## In2Ga7AlAs10 (P1), interstitial H
r2SCAN+rVV10, against HSE06's band edges results
defect's deepest level, from the nearer band edge: 0.57 eV
defect's donor level, below the conduction-band bottom: 0.74 eV
defect's acceptor level, above the valence-band top: 0.57 eV

## Be5Sb2Te4 (C2221), H interstitial (H_i)
r2SCAN+rVV10, against HSE06's band edges results
defect's deepest level, from the nearer band edge: 0.88 eV
defect's donor level, below the conduction-band bottom: 1.15 eV
defect's acceptor level, above the valence-band top: 0.88 eV
formation energy of interstitial H⁺ at the valence-band top: 0.95 eV

## CuGaTeS (Cc), P on S's site
a hydrogen-like model (on r2SCAN's band mass) results
remark: a hydrogen-like estimate
defect's deepest level, from the nearer band edge: 0.04 eV
defect's acceptor level, above the valence-band top: 0.04 eV

## BC18O2F15 (P-1), N-for-O substitution (N_O)
r2SCAN+rVV10, against HSE06's band edges results
defect's deepest level, from the nearer band edge: 2.31 eV
defect's donor level, below the conduction-band bottom: 4.79 eV
defect's acceptor level, above the valence-band top: 2.50 eV
defect's classical barrier to capture: 2.67 eV
peak energy of the acceptor's emission: 2.09 eV